DFT results

Task: estimate the PBE+D3(BJ) result for Re3S4Cl (space group P-1) (+1.5% biaxial strain in the (001) plane).
Answer: largest Re–ligand distance in the first coordination shell 2.646 Å and ε_zz (z normal to the (001) plane) -1.247 %

Q: What does PBEsol give for Pd2TeSe (space group P-6m2) (at 2 GPa)?
A: The N(E) within ~0.4 eV of E_F is 0.719 states/eV per atom.